Computed values

formula	space group	method	ΔE_mix vs. C2/c Na₃BS₃ and C2/c Na₃BSe₃ [meV atom⁻¹]
Na₃BSe₂S	Cc, monoclinic	DFT-r2SCAN	1.207